crystal  symmetry  method  EFG V$_{zz}$ (Bi) [×10²¹ V/m²]  EFG asymmetry parameter η at the Bi site  magnitude of C$_Q$(Bi) [MHz]  highest zero-field quadrupole resonance frequency of the Bi nuclei [MHz]
LiTl$_2$BiBr$_6$  P2$_1$/c  r²SCAN+rVV10  -2.46  0.26  25.1  4.15